DFT results

[HSE06] V_As centre in the near-interface region of Al2O3 on cation-terminated In0.5Ga0.5As(001), distance into In0.5Ga0.5As from interface 1 of 7.9 Å, interface 1 being the upper (001) face of In0.5Ga0.5As with cation termination, against Al2O3, neighbours 2 Ga + 2 In (remark: one site in one model; this method missed its lab check): isotropic hyperfine coupling constant A_iso of the 69Ga nucleus with the most spin density, charge state -2 = 956.8 MHz
[HSE06] missing N atom near the interface of a HfO2 film on GaN(0001), GaN (000-1) N-face against HfO2, interface 2, 0.9 Å into GaN, site bonded to 3 Ga + 1 Hf (remark: one site in one model; this method missed its lab check): isotropic hyperfine coupling constant A_iso of the 69Ga nucleus with the most spin density, charge state 0 = 1056.4 MHz
[HSE06] vacant oxygen site near the boundary between amorphous SiO2 and the (-201) face of β-phase Ga2O3, 1.7 Å into the β-Ga2O3 layer from interface 2, site with 3 gallium neighbours (remark: one site in one model; this method missed its lab check): isotropic hyperfine coupling constant A_iso of the 69Ga nucleus with the most spin density, charge state +1 = 5565.2 MHz
[HSE06] O-decorated V_N near the interface between SiO2 and GaN(1-100), at a depth of 0.5 Å in the GaN from interface 1 (remark: one site in one model; this method missed its lab check): isotropic hyperfine coupling constant A_iso of the 69Ga nucleus with the most spin density, charge state 0 = 3591.7 MHz
[HSE06] O vacancy close to the SiO2/Al0.25Ga0.75N interface for the two polar orientations of Al0.25Ga0.75N, 1.8 Å from interface 2 into the amorphous SiO2, N-polar (000-1) Al0.25Ga0.75N/SiO2 interface, site with 1 Ga + 1 Si neighbours (remark: one site in one model; the defect moves or rebonds away from this site; this method missed its lab check): isotropic hyperfine coupling constant A_iso of the 69Ga nucleus with the most spin density, charge state +1 = 3667.5 MHz
[HSE06] an N vacancy near the interface of Si3N4 on GaN(1-100), 4.4 Å into the GaN from interface 2, at a site bonded to 4 Ga (remark: one site in one model; this method missed its lab check): isotropic hyperfine coupling constant A_iso of the 69Ga nucleus with the most spin density, charge state 0 = 931.9 MHz
[HSE06] C_O-H complex near the a-SiO2/a-InGaZnO4 interface, 6.4 Å from interface 2 on the amorphous InGaZnO4 side (remark: one site in one model; its depth differs with its charge; this method missed its lab check): isotropic hyperfine coupling constant A_iso of the 69Ga nucleus with the most spin density, charge state +4 = 2743.6 MHz
[HSE06] substitutional O replacing the dangling-bond As of the Ga3 back-bonded site near the HfO2–GaAs(110) interface, 1.1 Å inside GaAs from its lower (110) interface with HfO2 (interface 2) (remark: one site in one model; this method missed its lab check): isotropic hyperfine coupling constant A_iso of the 69Ga nucleus with the most spin density, charge state -1 = 1798.6 MHz